Q: What does transition-state theory with Eckart tunneling on PW6B95-D3(BJ)//ωB97X-D3(BJ) give for the gas-phase abstraction channel Cu(iPr-amd) + O → Cu(CH3CH(CH3)NC(CH3)NC(CH3)CH3) + OH (iPr-amd: N,N'-diisopropylacetamidinate) (remark: not checked against measurements; in ωB97M-V at 300 °C it's limited by collisions, so only an upper bound; overstated, as the saddle lies below the reactants; the pair may be trapped as a complex)?
A: The log10(k_∞/cm³ molecule⁻¹ s⁻¹) at 100 °C is -9.2, the log10(k_∞/cm³ molecule⁻¹ s⁻¹) at 200 °C is -9.2, the log10(k_∞/cm³ molecule⁻¹ s⁻¹) at 300 °C is -9.1 and the log10(k_∞/cm³ molecule⁻¹ s⁻¹) at 400 °C is -9.1.

Task: estimate the transition-state theory with Eckart tunneling on ωB97M-V//ωB97X-D3(BJ) (ωB97X-V for some structures) result for the exchange reaction RuOF4(g) + Zn(C2H5)2(g) → RuO(C2H5)F3(g) + Zn(C2H5)F(g) (remark: not checked against measurements; a lower saddle may exist; overstated, as the saddle lies below the reactants).
Answer: log10(k_∞/cm³ molecule⁻¹ s⁻¹) at 100 °C -13.5, log10(k_∞/cm³ molecule⁻¹ s⁻¹) at 200 °C -13.9, log10(k_∞/cm³ molecule⁻¹ s⁻¹) at 300 °C -14.0 and log10(k_∞/cm³ molecule⁻¹ s⁻¹) at 400 °C -14.1

Q: What does transition-state theory with Eckart tunneling on ωB97M-V//ωB97X-D3(BJ) give for Rh(CH3O)2Cl + CH3OH → Rh(CH3O)3 + HCl (gas-phase protonolysis) (remark: this method missed its lab check on rates)?
A: The log10(k_∞/cm³ molecule⁻¹ s⁻¹) at 100 °C is -21.3, the log10(k_∞/cm³ molecule⁻¹ s⁻¹) at 200 °C is -19.8, the log10(k_∞/cm³ molecule⁻¹ s⁻¹) at 300 °C is -18.8 and the log10(k_∞/cm³ molecule⁻¹ s⁻¹) at 400 °C is -18.1.

Task: estimate the transition-state theory with Eckart tunneling on PW6B95-D3(BJ)//ωB97X-D3(BJ) result for the gas-phase protolysis MnCp2 + HCOOH → Mn(HCOO)Cp + CpH (remark: the same calculation in ωB97M-V missed its lab check on rates; a ground state's spin is unsure).
Answer: log10(k_∞/cm³ molecule⁻¹ s⁻¹) at 100 °C -14.9, log10(k_∞/cm³ molecule⁻¹ s⁻¹) at 200 °C -14.8, log10(k_∞/cm³ molecule⁻¹ s⁻¹) at 300 °C -14.7 and log10(k_∞/cm³ molecule⁻¹ s⁻¹) at 400 °C -14.6

Task: estimate the transition-state theory with Eckart tunneling on PW6B95-D3(BJ)//ωB97X-D3(BJ) result for the gas-phase ligand exchange Pt(CH3)2(cod) + SiH2Cl2 → PtH(CH3)(cod) + SiHCl2CH3 (cod: 1,5-cyclooctadiene) (remark: not checked against measurements; part of the path wasn't followed, so the barrier may be higher).
Answer: log10(k_∞/cm³ molecule⁻¹ s⁻¹) at 100 °C -23.1, log10(k_∞/cm³ molecule⁻¹ s⁻¹) at 200 °C -21.6, log10(k_∞/cm³ molecule⁻¹ s⁻¹) at 300 °C -20.7 and log10(k_∞/cm³ molecule⁻¹ s⁻¹) at 400 °C -20.0

Task: estimate the transition-state theory with Eckart tunneling on PBE0-D3(BJ)//ωB97X-D3(BJ) result for the gas-phase reaction Mo((CH3)3CN)2(N(CH3)2)2 + SiH3OH → Mo((CH3)3CNH)((CH3)3CN)(N(CH3)2)2(OSiH3) (second reactant: a molecular model of a lone silanol, in its smallest model; surface modeled: silica) (remark: not checked against measurements).
Answer: log10(k_∞/cm³ molecule⁻¹ s⁻¹) at 100 °C -17.7, log10(k_∞/cm³ molecule⁻¹ s⁻¹) at 200 °C -17.3, log10(k_∞/cm³ molecule⁻¹ s⁻¹) at 300 °C -17.1 and log10(k_∞/cm³ molecule⁻¹ s⁻¹) at 400 °C -16.9

Task: estimate the transition-state theory with Eckart tunneling on PW6B95-D3(BJ)//ωB97X-D3(BJ) result for the gas-phase protolysis Hf(NH2)Cl3 + NH3 → Hf(NH2)2Cl2 + HCl (remark: the same calculation in ωB97M-V missed its lab check on rates).
Answer: log10(k_∞/cm³ molecule⁻¹ s⁻¹) at 100 °C -25.3, log10(k_∞/cm³ molecule⁻¹ s⁻¹) at 200 °C -22.8, log10(k_∞/cm³ molecule⁻¹ s⁻¹) at 300 °C -21.1 and log10(k_∞/cm³ molecule⁻¹ s⁻¹) at 400 °C -19.9

Q: What does transition-state theory with Eckart tunneling on PW6B95-D3(BJ)//ωB97X-D3(BJ) give for the gas-phase abstraction Rh(MeCp)(chd) + H → Rh(cyclo[CH2CHCHCHCHCH])(MeCp) + H2 (chd: 1,3-cyclohexadiene) (remark: not checked against measurements)?
A: The log10(k_∞/cm³ molecule⁻¹ s⁻¹) at 100 °C is -11.2, the log10(k_∞/cm³ molecule⁻¹ s⁻¹) at 200 °C is -11.1, the log10(k_∞/cm³ molecule⁻¹ s⁻¹) at 300 °C is -11.0 and the log10(k_∞/cm³ molecule⁻¹ s⁻¹) at 400 °C is -10.9.

Task: estimate the transition-state theory with Eckart tunneling on r2SCAN-D4//ωB97X-D3(BJ) result for the gas-phase protolysis B(CH3)2(OH) + H2O → B(CH3)(OH)2 + CH4 (remark: the same calculation in ωB97M-V missed its lab check on rates).
Answer: log10(k_∞/cm³ molecule⁻¹ s⁻¹) at 100 °C -28.5, log10(k_∞/cm³ molecule⁻¹ s⁻¹) at 200 °C -25.4, log10(k_∞/cm³ molecule⁻¹ s⁻¹) at 300 °C -23.3 and log10(k_∞/cm³ molecule⁻¹ s⁻¹) at 400 °C -21.8

Task: estimate the transition-state theory with Eckart tunneling on PBE0-D3(BJ)//ωB97X-D3(BJ) result for the gas-phase oxygen transfer Ru(CH3)Cp(CO) + N2O → RuO(CH3)Cp(CO) + N2 (remark: the same calculation in ωB97M-V missed its lab check on rates; spin-contaminated; needs a change of spin, so may be far slower; a far lower saddle may exist).
Answer: log10 of the high-pressure-limit rate constant (cm³ molecule⁻¹ s⁻¹) for the singlet pathway at 100 °C -20.7, log10 of the high-pressure-limit rate constant (cm³ molecule⁻¹ s⁻¹) for the singlet pathway at 200 °C -19.3, log10 of the high-pressure-limit rate constant (cm³ molecule⁻¹ s⁻¹) for the singlet pathway at 300 °C -18.3 and log10 of the high-pressure-limit rate constant (cm³ molecule⁻¹ s⁻¹) for the singlet pathway at 400 °C -17.6

Q: What does transition-state theory with Eckart tunneling on PBE0-D3(BJ)//ωB97X-D3(BJ) give for the protolytic cleavage of a ligand from IrF6 by (CH3)2NNH2 yielding Ir(CH3N(CH3)NH)F5 and HF in the gas phase (remark: the same calculation in ωB97M-V missed its lab check on rates; in ωB97M-V at 300 °C it's limited by collisions, so only an upper bound; needs a change of spin, so may be far slower; overstated, as the saddle lies below the reactants; strong spin-orbit coupling is left out)?
A: The quartet-channel log₁₀[k_HPL/(cm³ molecule⁻¹ s⁻¹)] at 100 °C is -9.5, the quartet-channel log₁₀[k_HPL/(cm³ molecule⁻¹ s⁻¹)] at 200 °C is -9.5, the quartet-channel log₁₀[k_HPL/(cm³ molecule⁻¹ s⁻¹)] at 300 °C is -9.4 and the quartet-channel log₁₀[k_HPL/(cm³ molecule⁻¹ s⁻¹)] at 400 °C is -9.4.

Task: estimate the transition-state theory with Eckart tunneling on ωB97M-V//ωB97X-D3(BJ) result for the gas-phase abstraction Rh(EtCp)(chd) + OH → Rh(cyclo[C(CHCH3)CHCHCHCH])(chd) + H2O (chd: 1,3-cyclohexadiene) (remark: not checked against measurements; a lower saddle may exist; overstated, as the saddle lies below the reactants).
Answer: log10(k_∞/cm³ molecule⁻¹ s⁻¹) at 100 °C -12.5, log10(k_∞/cm³ molecule⁻¹ s⁻¹) at 200 °C -12.5, log10(k_∞/cm³ molecule⁻¹ s⁻¹) at 300 °C -12.6 and log10(k_∞/cm³ molecule⁻¹ s⁻¹) at 400 °C -12.6